{"compound": "initially adsorbate-free Al(111) slab with F added at an areal density of 29.0 nm⁻²", "system": "recoil ejection of Al from the surface, kick along the outward normal to the Al atom, which has 6 Al-F and 3 Al-Al bonds to the surface and lies 0.98 Å below the highest atom, 0.83 nm² cell at 0 K, one trajectory after a recoil of 22.91 eV", "method": "r2SCAN molecular dynamics", "peak magnitude of the restoring force acting on the Al recoil [eV/Å]": 7.87, "displacement of Al along the outward surface normal at the maximum restoring force [Å]": 0.63, "zenith angle of the direction of travel as the ejected Al clears the surface [°]": 0, "E∥ of Al as it clears the surface [eV]": 0.00, "kinetic energy Ek of the slab as the aluminum atom comes free of the surface [eV]": 2.48, "largest slab-atom displacement at the moment the ejected Al comes clear [Å]": 0.93}